Compound, Case, Functional, a-axis lattice constant [Å], Average nearest-neighbor distance [Å], Vertical distance between the top and bottom atoms [Å]
boron nitride (BN), two-dimensional (2D) nanosheet, GGA-PBE, 2.509, 1.449, 0.000